## (001)-oriented ordered Cd0.8Hg0.2O surface (space group I4/m), 9.4 Å film
r²SCAN results
mean distance to the nearest neighbour: 2.329 Å
distance between the film's outermost nuclei: 7.265 Å
shortest distance between two atoms: 2.311 Å

## Fe2Co (space group P-6m2), (11-20) surface, 6.1 Å film
GGA-PBEsol results
remark: doubtful
mean distance to the nearest neighbour: 2.340 Å
distance between the film's outermost nuclei: 5.132 Å
shortest distance between two atoms: 2.315 Å

## NiCu2Al2, film with its surfaces parallel to the (0001) planes, about 10 Å thick (on the ordered crystal's own axes), with In for the outermost Al
GGA-PBEsol results
mean distance to the nearest neighbour: 2.551 Å
height between the outermost atoms: 8.608 Å
distance from a replaced site to the nearest atom of the rest of the film: 2.843 Å

## (100)-oriented Ga3Al2As2Sb3 surface (space group I-4m2), 8.4 Å film
HSE results
mean distance to the nearest neighbour: 2.531 Å
shortest distance between two atoms: 2.430 Å

## V6Mo2Mn (space group C2/m), (010) surface, 6.4 Å film
r²SCAN results
mean distance to the nearest neighbour: 2.486 Å
distance between the film's outermost nuclei: 4.400 Å
shortest distance between two atoms: 2.448 Å

## LuAuIn (space group P-62m), (10-10) surface, 6.7 Å film
r²SCAN results
mean distance to the nearest neighbour: 2.862 Å
distance between the film's outermost nuclei: 5.051 Å
shortest distance between two atoms: 2.794 Å

## LaScRhSi2 (space group I-4m2), (100) surface, 4.2 Å film
r²SCAN results
mean distance to the nearest neighbour: 2.591 Å
distance between the film's outermost nuclei: 3.957 Å
shortest distance between two atoms: 2.415 Å

## (100)-oriented RhCo5Ni2 surface (space group Pmmn), 6.0 Å film
GGA-PBEsol results
mean distance to the nearest neighbour: 2.428 Å
distance between the film's outermost nuclei: 4.048 Å
shortest distance between two atoms: 2.388 Å

## (0001)-oriented D024 ZrPd3 surface (space group P6_3/mmc), 16.1 Å film
r²SCAN results
mean distance to the nearest neighbour: 2.771 Å
distance between the film's outermost nuclei: 13.85 Å
shortest distance between two atoms: 2.738 Å

## (110)-oriented KFe2Se3 surface (space group Cmcm), 6.9 Å film
GGA-PBEsol results
mean distance to the nearest neighbour: 2.410 Å
distance between the film's outermost nuclei: 5.598 Å
shortest distance between two atoms: 2.227 Å

## (110)-oriented WNi3Zn2 surface (space group P4/mmm), 7.5 Å film
r²SCAN results
mean distance to the nearest neighbour: 2.470 Å
distance between the film's outermost nuclei: 5.898 Å
shortest distance between two atoms: 2.414 Å

## (100)-oriented UIrSi3 surface (space group I4mm), 6.2 Å film
GGA-PBEsol results
mean distance to the nearest neighbour: 2.455 Å
distance between the film's outermost nuclei: 4.366 Å
shortest distance between two atoms: 2.261 Å

## (010)-oriented TiTa2Mo surface (space group Immm), 9.2 Å film
r²SCAN results
mean distance to the nearest neighbour: 2.671 Å
distance between the film's outermost nuclei: 6.777 Å
shortest distance between two atoms: 2.621 Å

## Mg3PdGa2Al3 (space group P-62m), (10-10) surface, 17.8 Å film
r²SCAN results
mean distance to the nearest neighbour: 2.636 Å
distance between the film's outermost nuclei: 16.30 Å
shortest distance between two atoms: 2.539 Å

## (001)-oriented YWN3 surface (space group C2/c), 5.8 Å film
r²SCAN results
mean distance to the nearest neighbour: 1.937 Å
distance between the film's outermost nuclei: 4.666 Å
shortest distance between two atoms: 1.771 Å

## (110)-oriented YPtGa4 surface (space group Cmcm), 4.1 Å film
r²SCAN results
mean distance to the nearest neighbour: 2.538 Å
distance between the film's outermost nuclei: 2.688 Å
shortest distance between two atoms: 2.462 Å